Task: estimate the DD-PBE0 on HSE06 geometries result for the (V_C–V_Si) defect complex in zincblende silicon carbide (3C polytype, charge +1, spin 3/2, about C3v symmetry) (remark: a state with opposed spins is lower; not HSE06's ground state).
Answer: net spin on all the C atoms 2.78 electrons and net spin on all the Si atoms 0.22 electrons

Task: estimate the r2SCAN on HSE06 geometries result for the (C_Si–Ge_Si) defect complex in α-quartz silica (charge -1, spin 1/2, about C1 symmetry) (remark: this charge is never the stable one).
Answer: net spin on all the C atoms 0.00 electrons, net spin on all the Ge atoms 0.46 electrons, net spin on all the O atoms 0.53 electrons and net spin on all the Si atoms 0.02 electrons